Simulation summary

| Crystal | Symmetry | Method | Calculated band gap [eV] |
|---|---|---|---|
| Co2NiPd | Pmm2 | TASK | 0.00 |